Computed values

Within HSE06 on r2SCAN geometries, C on P's site at the In core of the 90° Shockley partial in InP [F-43m] (Burgers vector 1/6⟨112⟩, line along ⟨110⟩, glide plane (111), core structure: glide set, with the double-period reconstruction, one defect per 16.7 Å of line) (remark: not checked against measurements) is found to have an equilibrium charge state q at the dislocation core for EF = E_VBM + 64% of Eg of 1 e and a most stable charge state in the bulk with the Fermi level 64% of the way up the gap of -1 e.
As on Si's site at the C core of the Lomer edge dislocation in SiC [F-43m] (Burgers vector 1/2⟨110⟩, line along ⟨110⟩, glide plane (001), core structure: 5/7 ring, one defect per 12.3 Å of line) was studied in HSE06 on r2SCAN geometries (remark: not checked against measurements; the crystal between the cell's cores is strongly sheared), where its most stable charge state at the dislocation core with the Fermi level at mid-gap equals 1 e and its most stable charge state in the bulk with the Fermi level at mid-gap equals 1 e.